First-principles data

| Compound | Case | Method | Remark | Core-level Al 2p3/2 binding-energy shift (relative to the substrate's own line) [eV] |
|---|---|---|---|---|
| amorphous Al2O3 with 7.2 F per nm² | surface Al atom (bonded to F and 4 O, and to F of the adsorbate; 1.8 Å below the adsorbate-free surface's top heavy atom) beside intact adsorbed CHF3, coverage 0.90 per nm² | HSE06 ΔSCF on r2SCAN+rVV10 geometries | its lab check passed, but had no case like this; one small patch, and a learned potential made the glass; the surface is metastable, as it has a lower form | 0.98 |